Simulation summary

GeSi3 (space group P3m1) by PET-OMat-S (machine-learned potential) -> lowest optical phonon at the zone centre (negative if imaginary) 92.24 cm⁻¹
Ga4Te3S (space group Cmmm) by PET-OMAD-S (machine-learned potential) -> lowest optical phonon at the zone centre (negative if imaginary) -46.72 cm⁻¹
ScGa3O6 (space group P-3m1) by MACE-MPA-0 (machine-learned potential) -> lowest optical phonon at the zone centre (negative if imaginary) 93.71 cm⁻¹
InAlAsSb (space group R3m) by MACE-MPA-0 (machine-learned potential) -> lowest optical phonon at the zone centre (negative if imaginary) 40.44 cm⁻¹
Sn2GeSiO8 (space group Pmmm) by MACE-MPA-0 (machine-learned potential) -> lowest optical phonon at the zone centre (negative if imaginary) -46.84 cm⁻¹
In4S3Se3 (space group R32), -3.6% biaxial strain in the (10-10) plane, other dimensions held by DFT (PBE) -> lowest optical phonon at the zone centre (negative if imaginary) 47.14 cm⁻¹
TaSe2 (space group P63/mmc) by PBE+D3(BJ) -> lowest optical phonon at the zone centre (negative if imaginary) 18.58 cm⁻¹
Gd2AlGaO6 (space group Cm) by MACE-MPA-0 (machine-learned potential) -> lowest optical phonon at the zone centre (negative if imaginary) -125.7 cm⁻¹
MgCdTe2 (space group R3m), (0001) in-plane biaxial strain of +1.5%, no out-of-plane cell relaxation by DFT (PBEsol) -> lowest optical phonon at the zone centre (negative if imaginary) 33.83 cm⁻¹
MoSSe (space group P63mc), +0.8% [1-100] uniaxial strain by DFT-LDA -> lowest optical phonon at the zone centre (negative if imaginary) 31.35 cm⁻¹
IrCoNiSi6 (space group I4mm) by PET-OMat-S (machine-learned potential) -> lowest optical phonon at the zone centre (negative if imaginary) 102.1 cm⁻¹
NaNbCl6, sheet, -1.5% biaxial strain in its plane by DFT (PBEsol) -> lowest optical phonon at the zone centre (negative if imaginary) 18.53 cm⁻¹